Within PBE+D3, rock-salt europium monoxide is found to have a local spin moment on Eu of 6.56 μ_B. In experiments on it, the ordered moment is 6.9 μB (rock salt, for Eu).
Within LDA, KEuPSe4 (P21/m) is found to have a local spin moment on Eu of 6.71 μ_B.
Within HSE06, Zn2EuP2 (#164) is found to have a local spin moment on Eu of 6.89 μ_B.
EuPO4 (P21/c) was studied in revPBE+D3, where its local spin moment on Eu equals 6.07 μ_B.
EuB6 (Pm-3m) was studied in PBE+D3, where its local spin moment on Eu equals 6.65 μ_B.
EuK2GeSe5 (#14) was studied in BLYP (remark: it relaxed far from the starting structure), where its local spin moment on Eu equals 6.78 μ_B.
Within LDA, cubic perovskite europium titanate is found to have a local spin moment on Eu of 6.58 μ_B.
Eu2W3O12 (europium(III) tungstate) (#15) was studied in PBE+U, where its local spin moment on Eu equals 6.01 μ_B.